DFT results

orthorhombic Bi4LaSbY4 (Immm) was studied in r2SCAN, where its average nearest-neighbor distance around Y (CN = 6) equals 3.173 angstrom.

Within optB88-vdW, trigonal AlRuZr (P31m) is found to have a DOS within ~0.4 eV of EF of 0.691 states/eV per atom.